Calculated properties

According to PBEsol at r2SCAN's lattice, the carbon–tin complex (C_As–Sn_In) in CuAu-I ordered In0.5Ga0.5As (P-4m2) (In and Ga in alternate (001) planes (the real alloy is mostly random), charge 0, Cs symmetry, local vibrational mode: the 3rd highest of 3, mainly a stretch of In-C) has a harmonic wavenumber (64-site cell, one k-point) of 475 cm-1.

According to DD-RSH-CAM, a platinum substitutional on lanthanum (Pt_La) in cubic lanthanum sesquioxide (Ia-3) (Wyckoff 24d, CN = 6 (O), d_avg = 2.45 Å) (remark: spin-orbit coupling matters here, and is left out; less sure for a partly filled d or f shell; r2SCAN misplaces the host's 4f levels; the host's gap may be too wide) has a transition level above valence band (0/-1) of 2.62 eV, a transition level below conduction band (0/-1) of 3.59 eV, a transition level above valence band (-1/-3) of 3.88 eV and a transition level below conduction band (-1/-3) of 2.34 eV.

According to RPBE//r2SCAN+rVV10, the reaction C2H5* → H* + C2H4(g) (β-hydride elimination; the group's β H atom goes to the In atom that bore the alkyl) at two neighbouring top atoms (In-C2H5 and In-H) on InN(0001) with H background coverage around the reaction site (θ_H = 0.75 ML, cell area 1.30 nm²) (remark: not checked against measurements) has an activation barrier (largest rise from a minimum to a saddle) of 1.12 eV, a reverse barrier (from an intermediate) of 1.01 eV and an overall barrier (largest rise from any state to a later one, desorption included) of 1.12 eV.

At the r2SCAN with HSE06 band edges level, an antimony substitutional on arsenic (Sb_As) in luzonite-type Ga0.75Al0.25As (ordered alloy, at the chemical-potential limit that minimizes the defect formation energy, μ_Sb = 0 eV and μ_As = -0.43 eV referenced to the elements) (remark: not checked against measurements) shows a formation energy with Fermi level at valence band top (charge 0) of 0.32 eV and a formation energy with Fermi level in mid gap of 0.32 eV.

At the hybrid DFT (HSE06) level, the tantalum–hydrogen complex (Ta_W–H_i) in tungstenite (tungsten(IV) sulfide) (P63/mmc) (2H polytype, at the measured lattice, charge 0, C2v symmetry, local vibrational mode: the 2nd highest of 4) shows a harmonic wavenumber of 1614 cm-1.

According to optB86b-vdW on r2SCAN geometries, Fe on Si's site in Pd2Si (P-62m) (the lowest of the inequivalent sites, rich limits set by the pure elements or spontaneous vacancies, ignoring other compounds) (remark: not checked against measurements) has a solution energy (Pd-rich, Fe from bulk Fe) of 0.17 eV and a solution energy (Si-rich, Fe from bulk Fe) of 2.19 eV.

At the HSE06 on r2SCAN geometries level, an O atom (bonded to 1 In, 2 Ga and 1 Zn; 2.82 Å from the defect) at interstitial H (charge -1; as H on metal; nearest metals In at 1.9 Å, In at 2.1 Å, Ga at 2.8 Å, In at 3.0 Å and Ga at 3.0 Å) in amorphous oxide with a metal composition of In:Ga:Zn = 1:4:1 (remark: such values missed their lab check; a learned potential made the glass; usually not the lowest form at this charge; the sign means little, as η is near 1) shows a quadrupole coupling C_Q of ¹⁷O of -3.24 MHz.

At the rev-vdW-DF2 level, Rh(CH2CHCH2)(CO)2 on Al/Rh-terminated RhAl(110) with 7.9 preadsorbed H atoms/nm² (periodic surface cell of 1.01 square nanometres) (remark: this method missed its lab check on clean surfaces) shows an adsorption energy (negative if bound) of -2.24 eV and a change in adsorption energy from the clean surface (positive if weaker) of 0.72 eV.

At the DFT-LDA level, wurtzite ZnO with Y on 4.17% of the cation sites and compensating vacancies on 2.08% of the cation sites (stress-free, one quasi-random Zn45Y2O48 cell, uniform polarization reversal through the layered hexagonal structure) (remark: includes an atom's hop to another site) shows a spontaneous polarization (half the charge switched along c) of 88.1 μC/cm².

At the ωB97X-D3(BJ) level, RhH(CO)4 + SiCl2 → Rh(SiHCl2)(CO)4 (insertion, gas phase) shows a Hirshfeld charge on the Rh in the product of 0.14 e and a Hirshfeld charge on the Si in the product of 0.18 e.

According to TASK, V_Al near the Al0.5Ga0.5N/GaN(0001) interface, with the Al0.5Ga0.5N pseudomorphic (d = 4.1 Å from interface 1 into Al0.5Ga0.5N, the Ga face (0001) of GaN against Al0.5Ga0.5N, 4-fold N coordination) (remark: one site in one model; the defect moves or rebonds away from this site; not converged with the cell's size; the same calculation in HSE06 missed its lab check) has a transition level above valence band of GaN (+3/0) of 0.15 eV.

According to DD-PBE0 on HSE06 geometries, the lanthanum–vacancy complex (La_Zr–V_O) in zircon (ZrSiO4) (charge +2, spin 1/2, about C1 symmetry, nucleus: O with 1 Si at 1.65 Å and 2 Zr at 2.12 to 2.88 Å, with the most spin) (remark: the defect's images may have set the spin's place) has an isotropic ¹⁷O hyperfine coupling a of -55.3 MHz, an axial ¹⁷O hyperfine coupling b (A∥ = a + 2b) of -95.3 MHz, a quadrupole coupling eQVzz/h of ¹⁷O of -9.89 MHz and a net spin on the atom (in its Voronoi cell) of 0.587 electrons.

According to transition-state theory on PBEsol with r2SCAN+rVV10's prefactor, a single Sb adatom at a close-packed step of W(110) (remark: the same calculation in r2SCAN+rVV10 missed its lab check on barriers) has a rate per path of descending the step by a hop (25 °C) of 0.022 s⁻¹, a rate per path of descending the step by a hop (100 °C) of 14 s⁻¹, a rate per path of descending the step by a hop (250 °C) of 21000 s⁻¹ and a rate per path of descending the step by a hop (400 °C) of 1.2e+06 s⁻¹.

At the DFT (r2SCAN) level, an O atom (bonded to 1 In, 1 Ga and 2 Zn; 3.51 Å from the defect) at an O vacancy (charge +2; the missing O was bonded to 2 In and 1 Zn; nearest metals In at 2.3 Å, Zn at 2.6 Å, Zn at 2.8 Å, In at 2.9 Å and Zn at 3.2 Å) in amorphous oxide with a metal composition of In:Ga:Zn = 2:1:2 (remark: such values missed their lab check; a learned potential made the glass) shows a quadrupole coupling C_Q of ¹⁷O of 1.07 MHz and a field-gradient asymmetry η of 0.79.

At the RPBE//r2SCAN+rVV10 level, the removal of one surface atom as GaH3(g) on H/GaAs(110) with 5.9 H atoms nm⁻² adsorbed on the originally clean surface (in-plane supercell area: 1.35 nm2) (remark: not checked against measurements; an upper bound) shows a removal energy (at the easiest site found, with any ligands taken from the surface) of 2.55 eV.

According to LDA on r2SCAN+rVV10 geometries, a polar Pca2_1 HfO2(001) slab between the Ti faces of two TiN(111) electrodes shorted together (8 cation planes thick, rock-salt TiN strained to fit the film, abrupt single-domain model, polarization counted from cubic fluorite, with 1/2 F added for each outermost cation at its top interface, polarized toward the top interface) (remark: not checked against measurements) has a shift of the top interface's electron barrier from the stoichiometric interface's of -0.41 eV.